V4SiSe8 (space group F-43m), (001) surface, 5.0 Å film / DFT (r2SCAN) (remark: doubtful: the cells may be in different spin or electronic states, so their differences needn't come from the stated change) / E_surf: 0.1 J/m2
(110)-oriented Ti4MoCo3 surface (space group P4/mmm), 4.3 Å slab / DFT (PBEsol) / E_surf: 2.2 J/m2
(010)-oriented Hf3P surface (space group Cmcm), 10.2 Å slab / DFT (PBEsol) / E_surf: 2.0 J/m2
(100)-oriented TiPtAuCu surface (space group I-4m2), 11.7 Å slab / r2SCAN+SOC (remark: doubtful: it includes the strain energy of another functional's geometry) / E_surf: 1.9 J/m2